Computed values

With PBE+D3(BJ), we obtain for rhombohedral MoSTe [R3m] (pressurized to 4 GPa) a ΔV/V of -5.667 %.
Calculations on Pb2Si6CGe7 [P3m1] (at 0.5 GPa) with PBEsol yield a ΔV/V of -0.698 %.
With PBE, we obtain for tetragonal NaLaZr2O6 [P4/mmm] (pressurized to 6 GPa) a ΔV/V of -3.503 %.
Calculations on hexagonal ordered W0.5Mo0.5Te2 [P-6m2] (pressurized to 3 GPa) with rev-vdW-DF2 yield a ΔV/V of -6.039 %.
Calculations on NbWS2Se2 [P-6m2] (at 1 GPa) with PBE+D3(BJ) yield a ΔV/V of -1.828 %.
With PBEsol, we obtain for trigonal Si2C [P3m1] (pressurized to 2 GPa) a ΔV/V of -1.420 %.
With PBEsol, we obtain for rhombohedral Sc6InN7 [R-3m] (pressurized to 6 GPa) a ΔV/V of -2.674 %.
With PBEsol, we obtain for TaNiSi2 [I4/mmm] (at 7.5 GPa) a ΔV/V of -3.450 %.
With r2SCAN, we obtain for LiNbO3-type MnTiO3 (pressurized to 2 GPa) a ΔV/V of -1.103 %.
Calculations on tetragonal Ba2FeTaO6 [P4/mmm] (pressurized to 6 GPa) with PBEsol yield a ΔV/V of -4.045 %.
Calculations on InAl2F9 [P4/mmm] (at 3 GPa) with PBEsol yield a ΔV/V of -2.507 %.
With PBE+D3(BJ), we obtain for hexagonal ordered In0.5Ga0.5S0.5Se0.5 [P-6m2] (pressurized to 2 GPa) a ΔV/V of -5.346 %.